Simulation summary

- bare monoclinic ZrO2(-111), ordered monolayer of the carboxylic acid C13H26O2 (R-COOH → RCOO* + H*, R = dodecyl, H* on a surface anion), 4.51 molecules per nm², 2 per cell: optB88-vdW on rev-vdW-DF2 geometries (remark: not checked against measurements) ΔE_rxn per molecule (vs uncoated surface + gas, negative if favourable) -3.37 eV